Calculated properties

When the (101̄0) surface plane of InAlO₃ in P6₃/mmc (11.3 Å thick) is calculated with PBEsol, the electron affinity (EA) is 4.3 eV. When the (111) surface plane of Ru (elemental ruthenium) in Fm3̄m (6.5 Å thick) is calculated with RPBE (remark: doubtful: it includes the strain energy of another functional's geometry), the surface energy γ is 2.0 J m-2. We ran PBEsol on Bi_S (site 1 of 2) in HgS (mercury(II) sulfide) in P6₃mc (+0.75% biaxial strain in the (0001) plane, 1/16 doping) and found that its substitutional energy is 1.6 eV. We ran optB86b-vdW on Al_Pb in PbCdTe₂ in R3̄m (25% Al-doped) and found that its mean density of states in a window of roughly ±0.4 eV centred on E_F is 0.191 states/eV per atom. When CaAlAs in P3m1 is calculated with LAK, the mean density of states in a window of roughly ±0.4 eV centred on E_F is 0.055 states/eV per atom. When a 2D form of 1T-platinum(IV) selenide in P3̄m1 (1 layer thick) is calculated with PBE, the electron affinity (EA) is 4.2 eV. When Li₂Pd₃Pt₉Cd₂ in Fmm2 is calculated with PBEsol, the mean density of states in a window of roughly ±0.4 eV centred on E_F is 0.754 states/eV per atom and the mixing energy relative to LiPt₆Cd and LiPd₆Cd in the P4/mmm structure is -2.567 meV/atom. We ran BLYP on Hg_B in BAl₃N₄ in P4̄3m (substituted fraction x = 1/4) (remark: doubtful: the moment doesn't fit the electron count, so bands are partly filled on this k-mesh) and found that its total magnetization of the cell is 0.649 μ_B and its maximum atom-resolved spin moment is 0.072 μ_B.